Calculated properties

Calculations on a vacuum-separated HfO2 (-111) slab containing 6 cation layers and constructed from the monoclinic structure (space group P21/c) (Hf-site Lu doping in the second metal layer, 2 Lu and 1 vacant O site per 44 Å² of film, uncapped) with r2SCAN+rVV10 (remark: not checked against measurements; includes a move of the O vacancy to the surface) yield a solution energy (taking up bixbyite Lu2O3 and giving off monoclinic HfO2) of 0.232 eV per Lu and a change on doping in the vacuum-level step (face near the dopants minus far face) of -0.80 eV.